AlCY in Cmcm, #63 was studied in r2SCAN, where its average volume per atom equals 16.4 Å³ per atom. Within PBEsol, the CoLaO6Po(11-20) surface in P312, #149 (10.4 Å film) is found to have an E_surf of 0.84 J m-2. Within vdW-DF2, a neutral Pt vacancy defect in La2PtRhZn4 in Amm2, #38 (32-atom cell, from the pure elements) (remark: doubtful: it includes the strain energy of another functional's geometry) is found to have a formation energy E_f of 1.36 eV. Within PBEsol, Ag2Au2Mg3 in R-3m, #166 is found to have a formation energy of -0.39 eV/atom. strontium monoxide (SrO) in P4_2/mnm, #136 was studied in MACE-MPA-0 (machine-learned potential), where its formation energy equals -2.74 eV/atom. As measured, SrO (NaCl type, Fm-3m) has a formation enthalpy of -592 kJ/mol, or -3.068 eV/atom (298 K). the post-perovskite magnesium metagermanate(1 1 0) surface in Cmcm, #63 (8.1 Å film) was studied in LDA, where its electron affinity χ equals 4.26 eV. Within r2SCAN, a substitutional Cd impurity at the Co site in CoNb3S6 in P6_322, #182 (1 in 4) is found to have a N(E) within ~0.4 eV of EF of 0.374 states/eV per atom. A substitutional S impurity at the Br site (site 3 of 6) in Br6GaRb in P1, #1 (1 in 18) was studied in HSE06 (remark: doubtful: it includes the strain energy of another functional's geometry), where its substitution energy E_sub equals 2.33 eV. Within PET-MAD-S 1.6+D3(BJ) (machine-learned potential), a substitutional Bi impurity at the Te site (site 2 of 3) in ordered MoS0.5Se0.75Te0.75 in P1, #1 (1 in 6) is found to have a substitution energy E_sub of 0.93 eV. the ordered Hg0.2Zn0.8S0.8Se0.2(1 0 0) surface in Imm2, #44 (5.8 Å film) was studied in PET-OMAD-S (machine-learned potential), where its E_surf equals 0.45 J m-2. ordered Sc3Te0.5Se0.5 in Amm2, #38 was studied in r2SCAN, where its average nearest-neighbor distance around Te (CN = 8) equals 2.931 Å. Within PBEsol, a neutral Li interstitial in FePO4 in P-1 (36-atom cell) (remark: doubtful) is found to have a net spin magnetic moment per cell of 0.114 Bohr magnetons and a maximum spin magnetic moment on a single atom of 3.771 Bohr magnetons. the IrTiZn2(1 0 0) surface in P2_1/m, #11 (9.9 Å film) was studied in LDA, where its work function equals 4.82 eV. Within LDA, a neutral Ti-on-vanadium antisite in MnTiV2 in Immm, #71 (36-atom cell, from the pure elements) (remark: doubtful: it includes the strain energy of another functional's geometry) is found to have a formation energy E_f of -0.03 eV. A neutral Sb-on-As antisite (site 2 of 3) in Al7As3Sb4 in R3m, #160 (42-atom cell, from the pure elements) was studied in PBEsol, where its formation energy E_f equals 0.52 eV. Within r2SCAN, a substitutional S impurity at the O site (6-fold site) in orthorhombic CoLa2O4 in Cmce, #64 (1 in 16) (remark: doubtful) is found to have a N(E) within ~0.4 eV of EF of 0.133 states/eV per atom, a spin polarization near EF of -49.62 % and a net spin magnetic moment per cell of 9.193 Bohr magnetons. MoAl in Fd-3m was studied in r2SCAN, where its average volume per atom equals 14.9 Å³ per atom. Within LDA, a neutral F vacancy defect in potassium hexafluoropalladate(IV) (K2PdF6) in P-3m1, #164 (27-atom cell, from the pure elements) (remark: doubtful: it includes the strain energy of another functional's geometry) is found to have a formation energy E_f of 3.07 eV. A neutral Nb-on-Ta antisite (14-fold site) in NbTa2W4 in Cm, #8 (28-atom cell) was studied in r²SCAN+D3(BJ), where its N(E) within ~0.4 eV of EF equals 0.625 states/eV per atom. A neutral C vacancy defect (site 1 of 3) in C3CrNTi3 in Cm, #8 (32-atom cell, from the pure elements) was studied in r2SCAN (remark: doubtful: it includes the strain energy of another functional's geometry), where its formation energy E_f equals 1.47 eV. the ordered In2S1.5Se1.5(1 0 0) surface in C2, #5 (9.8 Å film) was studied in HSEsol, where its computed band-gap energy equals 1.51 eV. Within HISS, the NiRuSc2(1 1 0) surface in Fm-3m, #225 (8.9 Å film) is found to have a work function of 3.91 eV. Within HISS, the Au2CaCuIn3Y2(1 1 0) surface in Amm2, #38 (7.1 Å film) is found to have a computed band-gap energy of 0.00 eV. Within r²SCAN+SOC, a substitutional Sn impurity at the Al site (site 2 of 3) in AgAl4Au3La2 in C222, #21 (1 in 12) is found to have a N(E) within ~0.4 eV of EF of 0.473 states/eV per atom. Within PBEsol+DMFT, Co4Fe3MnNi8 in Pmm2, #25 is found to have a max. long-lived d moment (PM state) of 3.306 Bohr magnetons and a max. d-shell μ_inst of 3.520 Bohr magnetons. A substitutional Al impurity at the In site in Cu3In in C2/m, #12 (1 in 8) was studied in HSE06, where its substitution energy E_sub equals -0.51 eV. Within BEEF-vdW, the MgS2SeZn2(1 0 0) surface in Imm2, #44 (3.9 Å film) is found to have an ionisation energy of 6.37 eV. Pd5PtAl2 in I4/mmm was studied in PBEsol+DMFT, where its max. long-lived d moment (PM state) equals 0.041 Bohr magnetons, its max. d-shell μ_inst equals 0.712 Bohr magnetons and its quasiparticle mass renormalization equals 1.040. Within HSE06, the Al6RhZn2(10-10) surface in P-62m, #189 (18.4 Å film) is found to have a work function of 4.52 eV. A neutral Bi-on-Sb antisite (site 1 of 2) in As2BiSb3Y6 in P-1, #2 (36-atom cell, from the pure elements) was studied in HSE06 (remark: doubtful: it includes the strain energy of another functional's geometry), where its formation energy E_f equals 0.58 eV. the Fe4GaZn(1 0 0) surface in C2/m, #12 (10.5 Å film) was studied in HSE06, where its work function equals 3.68 eV. The (100) surface of Ag2S3 in Fdd2 (6.0 Å film) was studied in r²SCAN+D4, where its ionisation energy equals 5.72 eV.